Simulation summary

DFT (r2SCAN) gives hydrogen atom occupying an interstitial hole at the Σ3 (111)[1-10] symmetric tilt CSL boundary in CsCl-structure RuAl (one solute atom per 0.62 nm²) (remark: not checked against measurements; the fracture surfaces are metastable) a Rice-Wang ΔW_sep per solute, most favorable free-surface site on either side of the fracture (< 0 embrittling) of -1.17 eV, a change in work of separation per area, solute in the most favourable surface site on either side of the fracture of -0.30 J/m2 and a surface segregation energy from an interstitial site in bulk RuAl, solute at its most stable site on either fracture surface (negative if bound) of -1.21 eV.
ωB97M-V//ωB97X-D3(BJ) gives gaseous AsCl2(OEt) (name: dichloro(ethoxy)arsine) (remark: not checked against measurements) an ionisation energy (vertical) of 10.59 eV, an adiabatic electron affinity of 1.34 eV and a vertical photodetachment energy of the anion of 3.37 eV.